DFT results

BaRuI<sub>6</sub> (barium ruthenium iodide) [P-31m] was studied in r²SCAN (remark: the magnetic order is undecided), where its largest atomic moment equals 1.47 μB, its magnetisation equals 0.06 T and its lead of parallel spins over the best other order equals 0.0 meV per magnetic atom.

Within r2SCAN+U, Cu<sub>2</sub>Zn<sub>3</sub>NiV<sub>4</sub>O<sub>16</sub> [C2/m] is found to have a largest atomic moment of 1.69 μB, a magnetisation of 0.00 T and a lead of parallel spins over the best other order of -6 meV per magnetic atom.

Within r2SCAN+U+rVV10, PbMnZrO5 [R3] (remark: the magnetic order is undecided) is found to have a largest atomic moment of 2.64 μB, a magnetisation of 0.36 T and a lead of parallel spins over the best other order of 0.0 meV per magnetic atom.

Within r²SCAN, the Mn-Be compound MnBe<sub>3</sub> [Pmmn] is found to have a largest atomic moment of 2.73 μB, a magnetisation of 0.00 T, a size of the spin polarisation at Fermi level of 0.00 % and a lead of parallel spins over the best other order of -154 meV per magnetic atom.

Zn<sub>3</sub>MnVN<sub>4</sub> (zinc manganese vanadium nitride) [P2] was studied in r²SCAN, where its largest atomic moment equals 3.62 μB, its magnetisation equals 0.00 T, its size of the spin polarisation at Fermi level equals 31 % and its lead of parallel spins over the best other order equals -140 meV per magnetic atom.

Mn<sub>4</sub>Fe<sub>3</sub>Sb<sub>3</sub> (manganese iron antimonide) [P-3m1] was studied in r2SCAN+rVV10 (remark: the magnetic order is undecided), where its largest atomic moment equals 3.91 μB, its magnetisation equals 0.28 T, its size of the spin polarisation at Fermi level equals 46 % and its lead of parallel spins over the best other order equals 0.0 meV per magnetic atom.

ruthenium(VI) oxide [P2<sub>1</sub>] was studied in HSE06+D3, where its largest atomic moment equals 0.66 μB, its magnetisation equals 0.00 T and its lead of parallel spins over the best other order equals -62 meV per magnetic atom.

Within r²SCAN, strontium pernitride [I4/mmm] is found to have a largest atomic moment of 0.27 μB, a magnetisation of 0.00 T and a lead of parallel spins over the best other order of -65 meV per magnetic atom.

Within r²SCAN, YAg2O4 [C2/c] is found to have a largest atomic moment of 0.38 μB, a magnetisation of 0.00 T and a lead of parallel spins over the best other order of -15 meV per magnetic atom.

Within r²SCAN, Y3Hf5Si5 [P4/mbm] is found to have a largest atomic moment of 0.21 μB, a magnetisation of 0.00 T, a size of the spin polarisation at Fermi level of 0.00 % and a lead of parallel spins over the best other order of -53.8 meV per magnetic atom.

Within r2SCAN+rVV10, Ca<sub>8</sub>CoBi<sub>3</sub>N<sub>3</sub> (calcium cobalt bismuth nitride) [P4/mmm] (remark: the magnetic order is undecided) is found to have a largest atomic moment of 2.12 μB, a magnetisation of 0.00 T, a size of the spin polarisation at Fermi level of 0.00 % and a lead of parallel spins over the best other order of -1 meV per magnetic atom.

Cu2Ga2O5 [P-1] was studied in r²SCAN, where its largest atomic moment equals 0.60 μB, its magnetisation equals 0.00 T and its lead of parallel spins over the best other order equals -66 meV per magnetic atom.

the Mn-In-Al compound Mn<sub>3</sub>InAl<sub>5</sub> [P4/nmm] was studied in r²SCAN (remark: the magnetic order is undecided), where its largest atomic moment equals 3.37 μB, its magnetisation equals 0.01 T, its size of the spin polarisation at Fermi level equals 8 % and its lead of parallel spins over the best other order equals -30 meV per magnetic atom.

the Ni-Zn-Sn compound Ni<sub>6</sub>ZnSn [P-6m2] was studied in r²SCAN (remark: the magnetic order is undecided), where its largest atomic moment equals 0.42 μB, its magnetisation equals 0.00 T, its size of the spin polarisation at Fermi level equals 0.00 % and its lead of parallel spins over the best other order equals -3 meV per magnetic atom.

LiNi3O6 [C2/m] was studied in r2SCAN+U+rVV10 (remark: the magnetic order is undecided), where its largest atomic moment equals 0.93 μB, its magnetisation equals 0.00 T and its lead of parallel spins over the best other order equals 0.0 meV per magnetic atom.

Within GGA-PBEsol, Mn<sub>9</sub>FeZnAl<sub>4</sub>B<sub>10</sub> [Amm2] is found to have a largest atomic moment of 1.12 μB, a magnetisation of 0.00 T, a size of the spin polarisation at Fermi level of 0.00 % and a lead of parallel spins over the best other order of -15 meV per magnetic atom.